| Compound | Symmetry | Case | Method | Remark | Result |
|---|---|---|---|---|---|
| the gas-phase abstraction SiCl4 + GeH3 → SiCl3 + GeH3Cl | - | - | transition-state theory with Eckart tunneling on PW6B95-D3(BJ)//ωB97X-D3(BJ) | - | log₁₀ of the rate coefficient in cm³ molecule⁻¹ s⁻¹ at 100 °C in the high-pressure limit -21.9; log₁₀ of the rate coefficient in cm³ molecule⁻¹ s⁻¹ at 200 °C in the high-pressure limit -19.9; log₁₀ of the rate coefficient in cm³ molecule⁻¹ s⁻¹ at 300 °C in the high-pressure limit -18.6; log₁₀ of the rate coefficient in cm³ molecule⁻¹ s⁻¹ at 400 °C in the high-pressure limit -17.6 |
| clean Si0.5Ge0.5(100)-p(2×2) surface with buckled dimers | - | one impact of a neutral 50 eV Ar atom, incident 75° off normal, on a line 1.37 Å from Ge 1.4 Å below the top and 1.78 Å from Si 0.9 Å below the top, slab at 0 K, depth measured down from the highest host atom, negative above it | r2SCAN molecular dynamics | one trajectory, not a mean | E_kin,proj(t = 25.9 fs) 50.07 eV; E_kin,proj(t = 30.1 fs) 50.11 eV; E_kin,proj(t = 72 fs) 49.83 eV; E_kin,proj(t = 99.5 fs) 43.89 eV; E_kin,proj(t = 111 fs) 46.71 eV; E_kin,proj(t = 158.6 fs) 45.90 eV |
| V_N–H complex near the Al2SiO5/GaN(0001) interface | - | 0.8 Å deep in GaN, interface 2, N-face (000-1) GaN/Al2SiO5 | HSE06 | one site in one model; this method missed its lab check | isotropic Ga-69 hyperfine coupling constant of the atom with the largest spin density, charge state +1 854.0 MHz |
| Pd2Al3 | P-3m1 | (11-20) surface, D513 structure, 16.9 Å slab, relaxed in the 1×1 cell, cut between atomic planes 2.11 Å apart, with Pd and Al outermost on both sides, for the Pd atom 0.08 Å below the outermost atom | r²SCAN | - | vertical shift from the bulk lattice site (positive towards the vacuum) -0.07 Å; in-plane shift Δr∥ from the bulk lattice site 0.03 Å; Bader effective charge Q -2.28 e; shortest Pd-Al interatomic distance 2.501 Å |
| hydroxylated (-111) surface of monoclinic HfO2 with 2.3 terminal and 2.3 bridging OH groups per nm² | - | surface O atom (bonded to Hf, and to Si of the adsorbate; accepting an H bond from O; level with the adsorbate-free surface's top heavy atom) beside the adsorbed product of the step O-SiH2(NEt2)* + H2O → O-SiH2(OH)* + HNEt2 (earlier: SiH2(NEt2)2 binds at O-H and loses NEt2 as HNEt2), adsorption density 0.76 nm⁻² | r2SCAN+rVV10 | the product may have lower forms | r(O-Hf) 2.02 Å; d(O–Si_ads) 1.64 Å; hydrogen-bond distance to the H of the donor O–H group 2.25 Å |
| the first intermediate in the aqueous cleavage of the Si-H bond of Si(SiH3)F2-H (a cluster model of silicon) by OH⁻ with N(CH3)4⁺ | - | 3 further explicit waters, etchant at 1 mol/L, its parts already together, associative path; at this point: adduct | B3LYP-D4/C-PCM | - | Si–H(leaving group) distance 1.487 Å; new Si–O bond length 1.697 Å; angle between the newly bound group and the leaving group at the reaction center 117 degrees |
| argutite (germanium oxide) | - | substitutional technetium on the germanium site (Tc_{Ge}), spin-polarized, total moment 3 μB at charge state 0 and 2 μB at charge state -1 | r²SCAN | one charge would lose its carrier to a band; such barriers missed their lab check, and real ones can be far lower | ΔEb for electron capture, q = 0 (classical, from potential energy curves along the configuration coordinate) 0.34 eV; ΔEb for e⁻ capture (Marcus), initial charge state 0 0.33 eV; classical hole capture barrier at charge -1 from the configuration coordinate diagram 1.80 eV; nonradiative hole capture barrier in the Marcus approximation, charge state -1 before capture 1.99 eV |
| zincblende gallium monophosphide | F-43m | substitutional zinc on the gallium site neighboring substitutional oxygen on the phosphorus site (Zn_{Ga}–O_{P}), charge 0, atom: O with 3 Ga at 2.01 Å, part of the defect | PBEsol ΔSCF on r2SCAN geometries | such values missed their lab check; one k-point can split like atoms by about 0.3 eV | O 1s core-level binding energy shift relative to substitutional O on the P site in charge state +1 -0.25 eV |
| amorphous Si3N4 with 4.3 NH2 and 4.3 NH per nm² | - | band of the Si-N stretch of NH bonded to Hf and two Si (one mode per cell) at the reacting site after the step N-H* + Hf(NMe2)4 → N-Hf(NMe2)3* + HNMe2, 1.2 nm² cell | PBEsol | not checked against measurements; one small patch, and a learned potential made the glass; the product may have lower forms | IR intensity per cell with the field normal to the surface 5.8 km/mol |
| nitrogen-on-oxygen substitutional defect in amorphous indium-gallium-zinc oxide (In:Ga:Zn molar ratio of 4:1:1) | - | - | r²SCAN | a learned potential made the glass; not checked against measurements, and a related check on crystals missed; the sites that gave a value needn't be typical | site-to-site standard deviation of the oxygen vacancy filling energy (from ½N2, charge +2 → -1, EF at the conduction band minimum) 0.69 eV |
| corundum (aluminium oxide) | - | substitutional zinc on the aluminum site neighboring substitutional carbon on the aluminum site (Zn_{Al}–C_{Al}), charge -1, spin 1/2, about C1 symmetry, nucleus: O with 1 C at 1.40 Å and 3 Al at 1.97 to 2.12 Å, 1.4 Å from the atom with the most spin | HSE06 | - | a_iso(¹⁷O) -16.4 MHz; ¹⁷O dipolar hyperfine coupling T (A∥ = a_iso + 2T) -12.4 MHz; ¹⁷O NQCC -8.64 MHz; nuclear quadrupole coupling asymmetry η 0.26; local spin population from Voronoi analysis 0.061 electrons; s contribution to the site's PAW-sphere spin magnetisation 0.002 electrons |
| thermally activated atomic layer deposition of Ir on iridium (111) from (η⁵-C5H5)Ir(1,5-COD), O2 and NH3 dosed in that order | - | doses: 10 Pa for 2 s then 100 Pa for 10 s then 100 Pa for 10 s, with 5 s purges, cod: 1,5-cyclooctadiene | a mean-field microkinetic model on r2SCAN+rVV10//rev-vdW-DF2 (worse than guessing on published processes) | this model missed its lab check; the model has no sink for the precursor's carbon, so any that stays limits growth; no sign that the precursor is stable | ALD window upper limit (scan range 50–400 °C) 400 °C |